ordered Cd0.5Hg0.5Te in I-42d, (110)-oriented surface, 9.2 Å thin film; EV93; E_vac − E_VBM: 4.82 eV
SnMoS2Se2 in P1, P_S center (site 1 of 4), 1 in every 12 substituted; HISS; DOS near E_F (about ±0.4 eV): 0.173 states/eV per atom
ScSe in P-6m2, (11-20) surface, 9.0 Å film; r²SCAN; DOS near E_F (about ±0.2 eV): 0.419 states/eV per atom
Sc3BiTe2 in Immm, (001)-oriented surface, 6.2 Å thin film; HSE06; DOS near E_F (about ±0.2 eV): 0.369 states/eV per atom
ScGeTe3, I_Te center (next to 3 Ge and 3 Sc) in a sheet, 1 in every 12 substituted; PBEsol; substitution energy: -0.84 eV
Co2AuCuSn4 in P-3m1; SevenNet-0 (machine-learned potential); K_0: 98 GPa
Ta2NbMo5 in I4/mmm, (100)-oriented surface, 11.2 Å thin film; PBEsol; vacuum work function: 4.60 eV
TiSn2PtSe8 in P2/m, Se_Sn^{0} center (site 2 of 2), simulation box of 24 atoms; HSE06; DOS near E_F (about ±0.4 eV): 0.058 states/eV per atom
PtTiNb2S8 in P3m1, Pt_S^{0} center (site 5 of 8), simulation box of 36 atoms; PBEsol+DMFT; maximum long-time d-shell magnetic moment in the paramagnetic phase: 0.246 μB; largest instantaneous d-shell magnetic moment: 1.681 μB
PdZn7 in Fm-3m, Al_Zn center (next to 12 Zn), 1 in every 28 substituted; r²SCAN (remark: doubtful); substitution energy: 0.22 eV
Hf2FeCu in P4/mmm, (110)-oriented surface, 8.8 Å thin film; HLE17; magnetic moment per atom: 0.02 μB/atom
ZnAs2 in P43212, (001) surface, 19.3 Å film; HSEsol; E_vac − E_VBM: 5.12 eV
ordered In0.5Al0.5P0.5Sb0.5 in Cc, (010)-oriented surface, 8.5 Å thin film; r²SCAN; surface energy γ: 0.64 J/m2
BaGeOsO6 in P312, (11-20)-oriented surface, 7.7 Å thin film; PBEsol; surface energy γ: 0.48 J/m2
Ga5Ge in Cmmm, (100)-oriented surface, 11.7 Å thin film; vdW-DF3-opt2; vacuum work function: 4.41 eV
CuPdAu10 in C2/m; PET-MAD-S 1.6 (machine-learned potential); formation energy per atom: -0.03 eV per atom
Sr4ZnIn in P4/mmm, (110)-oriented surface, 11.2 Å thin film; r²SCAN; ⟨d_NN⟩: 3.335 angstrom; slab thickness d between the centres of the outermost atoms: 8.730 angstrom; shortest interatomic contact: 3.223 angstrom
CuAgAu2Ga4O8 in C2/m; MACE-MPA-0 (machine-learned potential); polycrystalline transverse sound velocity: 2.405 km s⁻¹; Debye temperature from elastic constants: 347.7 K
CsYMnBr6 in P312, (11-20)-oriented surface, 3.5 Å thin film; PBEsol; E_vac − E_VBM: 5.49 eV
TiIn in Pmma, (100)-oriented surface, 9.7 Å thin film; HSE06; vacuum work function: 4.20 eV
Co2P2O7 in C2/m; PBEsol+SOC; magnetic moment per atom: 0.54 μB/atom
ZrNb2WN4 in P3m1; PET-OMAD-S (machine-learned potential); formation energy per atom: -1.19 eV per atom
VPt4Pd2 in C2/m, (110)-oriented surface, 10.5 Å thin film; r2SCAN+SOC; DOS near E_F (about ±0.2 eV): 0.820 states/eV per atom
Hg2Zn5Se2Te5 in P1, Va_Se^{0} center (next to 1 Hg and 3 Zn), 28-atom supercell, referenced to the pure elements; r²SCAN (remark: doubtful: a label or description may not fit the structure that was computed); defect formation enthalpy ΔH_f: 2.00 eV